When a free-standing ZrO2 slab (parent phase: antipolar orthorhombic Pbca, orientation: (211), cation layers: 5) (orientation given for a 10.1 × 5.3 × 5.1 Å bulk cell, each surface with 4 NH in place of 4 O per 91 Å²) is calculated with one-shot HSE06 on r²SCAN+rVV10 orbitals and geometries (remark: not checked against measurements; sensitive to the arrangement of H), the ionization energy shift with respect to the bare film (referenced to the bulk band edge, average of both faces) is -0.88 eV. When a free-standing (100) film of 6 cation layers cut from polar orthorhombic (Pca21) HfO2 (polar axis c, with 2 NH3 taken up on each face per 25 Å² cell) is calculated with HSE06 on r²SCAN+rVV10 geometries (remark: not checked against measurements; the bare film is only metastable; it may have no barrier to the lower form; sensitive to the arrangement of H; only metastable), the ionization energy shift with respect to the bare film (referenced to the bulk band edge, average of both faces) is -3.84 eV.